First-principles data

| Crystal | Case | Theory | Remark | Co 2p3/2 chemical shift referenced to the substrate's own Co 2p3/2 line [eV] | Initial-state contribution to the Co 2p3/2 core-level shift relative to the substrate peak [eV] | Final-state contribution to the Co 2p3/2 core-level shift relative to the substrate peak [eV] |
|---|---|---|---|---|---|---|
| clean (0001) surface of cobalt | surface Co atom (bonded to 9 Co, and to C and Co of the adsorbate; level with the adsorbate-free surface's top heavy atom; one of 2 alike) beside intact adsorbed CoCp(CO)2, surface concentration Γ = 1.19 nm⁻² | r2SCAN ΔSCF on r2SCAN+rVV10 geometries | its lab check passed, but had no case like this; about the mean of a spin-split line | -0.07 | -0.14 | 0.07 |